Computed values

tetragonal BaTiO3 in P4mm, Cl interstitial defect (Cl(i)); HSE06 (remark: the perfect host is probably unstable at 0 K; a lower state may be missing; the guest may have taken a host atom's site; the host's gap is unsure; this method missed its lab check); (+/-) CTL above the VBM: 2.39 eV; (+/-) CTL below the CBM: 0.97 eV
wurtzite AlN containing 33.3 at.% lanthanum relative to total cations, (0001) film, -3% epitaxial strain, one Al32La16N48 SQS supercell; r2SCAN+rVV10 (remark: this method missed its lab check; functionals disagree widely); thickness-mode electromechanical coupling coefficient kt²: 0.3 %
Pt2Te3 in R-3m, r2SCAN structure; r2SCAN with spin–orbit coupling (remark: without dispersion, so weakly bound layers or chains may lie too far apart); Fermi velocity averaged over the Fermi surface: 5.79 ×10⁵ m/s
monoclinic HfZrO4 in Pc, Y on the Zr site (YZr), polar orthorhombic phase, Hf and Zr in alternate (001) planes, charge -1, atom: O with 1 Hf at 2.05 Å, 1 Zr at 2.08 Å and 1 Y at 2.15 Å, 2.2 Å from the defect; r2SCAN ΔSCF (remark: such values missed their lab check); O 1s binding energy shift with respect to the corresponding site in the pristine bulk: -0.43 eV; O 1s core-level shift with respect to the site-averaged pristine bulk value: -0.65 eV; initial-state contribution to the O 1s core-level shift relative to the same site in the perfect crystal: -0.53 eV; screening contribution to the O 1s binding-energy shift with respect to the corresponding site in the pristine crystal: 0.10 eV
(2×1) Si(100) with Cl on every dimer atom, one each, etch step (*Ge)2SiCl2 + HCl(g) → (*Ge)SiCl3 + *GeH (HCl breaking the Si-Ge back bond; once the site has reacted with 1 Cl2; Ge in place of two of the site's Si neighbours), periodic surface cell, 1.18 nm² in area; r2SCAN+rVV10 (remark: includes the strain of a crowded layer); product-state length of the new Si-Cl bond: 2.06 angstrom; product-state length of the new Ge-H bond: 1.55 angstrom
sapphire (Al2O3), Al vacancy (VAl), charge -2, spin 1/2, about C1 symmetry, nucleus: Al with 6 O at 1.84 to 1.99 Å, 1.99 Å from the atom with the most spin; r2SCAN on HSE06 geometries; ²⁷Al nuclear quadrupole coupling constant (NQCC): 3.95 MHz; spin-up minus spin-down electron count in the atom's Voronoi cell: -0.006 electrons
TiCl4 on the bare, symmetric-dimer (2×1)-reconstructed diamond(100) surface, adsorbed without dissociation, 0.99/nm²; RPA+rSE@PBEsol//r2SCAN+rVV10 (remark: not checked against measurements; partly dissociated, with a bond stretched by over 18%); adsorption energy (negative if bound): -1.28 eV
unimolecular decomposition of the free HfCl(NH3) cation to Cl + Hf(NH3)⁺; ωB97M-V//ωB97X-D3(BJ) (remark: not checked against measurements; spin-contaminated); reaction energy for dissociation at 0 K: 5.01 eV
β-SiC, carbon–silicon divacancy (VC–VSi), 3C polytype, charge 0, spin 1, about C3v symmetry, nucleus: Si with 4 C at 1.88 to 1.89 Å, 4.72 Å from the atom with the most spin, mean of 3 alike; PBEsol on HSE06 geometries; spin-up minus spin-down electron count in the atom's Voronoi cell: -0.001 electrons
a-SiO2 functionalized with OH at 4.1 groups/nm², Si atom (in C4H11OSi; bonded to O and 2 C, and to O of the surface) of the adsorbed product of the step O-H* + SiMe3(OEt) → O-SiMe2(OEt)* + CH4, adsorbate coverage of 0.69 per nm²; PBEsol ΔSCF on r2SCAN+rVV10 geometries (remark: not checked against measurements; one small patch, and a learned potential made the glass; the surface is metastable, as it has a lower form; the product may have lower forms); core-level Si 2p3/2 binding-energy shift (relative to Si bonded to O and 3 C in gaseous SiMe3(OEt)): 0.94 eV
hydroxylated β-Ga2O3(010), with 5.8 terminal OH and 5.8 bridging OH per nm², after replacing 11.6 OH per nm² by F, 1.37 nm² cell; r2SCAN+rVV10 (remark: a rebuilt layer, which a real surface needn't reach); shift of the vacuum level from the unmodified surface, relative to the potential deep in the slab: 2.73 eV
amorphous Ga-Zn mixed oxide with a molar Ga-to-Zn ratio of 5:1, O atom (bonded to 3 Ga at 1.83 to 1.89 Å), defect-free quenched configuration #1; LAK on r2SCAN geometries (remark: such values missed their lab check; a learned potential made the glass); C_Q (e²qQ/h) of ¹⁷O: 4.40 MHz
adsorbate-free Ru (0001) facet, F atom (in F3S; bonded to S; F-S 1.63 Å; one of 2 alike) of reacted SF4 (split into F3S (on Ru) and F (on Ru)), adsorbate coverage of 0.99 per nm²; r2SCAN ΔSCF on r2SCAN+rVV10 geometries (remark: its lab check passed, but had no case like this; other products may be lower); F 1s core-level binding energy relative to E_F (calibrated against one experimental peak): 684.73 eV
monoclinic ZrO2(-111) hydroxylated to 4.5 bridged OH groups/nm², C atom (in CHO2; bonded to H and 2 O) of reacted HCOOH (split into CHO2 (on Zr) and H (on O)), adsorbate coverage of 0.75 per nm²; r2SCAN ΔSCF on r2SCAN+rVV10 geometries (remark: not checked against measurements; other products may be lower; less sure, as electrons probably drifted into a level that the hole pulls down); C 1s XPS peak shift on the binding-energy scale (zero at C bonded to H and 2 O in gas-phase HCOOH): -2.15 eV; final-state (screening) part of the C 1s shift (relative to C bonded to H and 2 O in gaseous HCOOH): -2.27 eV
amorphous InGaZnO4 of low density (4.75 g/cm³), Zn atom (neighbours O at 1.89, 1.91 and 1.93 Å; nearest metal In at 3.22 Å; 3.29 Å from the defect) at interstitial H (charge +1; as a hydroxyl; nearest metals Zn at 2.4 Å, Ga at 2.5 Å, Zn at 2.7 Å, Zn at 3.3 Å and Zn at 3.3 Å); HSE06 on r2SCAN geometries (remark: such values missed their lab check; a learned potential made the glass; includes a lasting rearrangement of the glass); C_Q(⁶⁷Zn): 50.5 MHz; quadrupolar asymmetry: 0.20
adsorbate-free Ir (111) facet, surface Ir atom (bonded to 9 Ir, and to C of the adsorbate; 0.2 Å above the adsorbate-free surface's top heavy atom; one of 2 alike) beside the adsorbed product of the step W(CO)5* → W(CO)4* + CO* (earlier: W(CO)6 dissociates at its bond to CO), adsorbate coverage of 0.98 per nm²; PBEsol ΔSCF on r2SCAN+rVV10 geometries (remark: its lab check passed, but had no case like this; the product may have lower forms); Ir 4f7/2 core-level binding energy relative to E_F (calibrated against one experimental peak): 61.03 eV; iridium 4f7/2 core-electron binding energy shift (ΔCEBE) from the same level in the substrate: 0.22 eV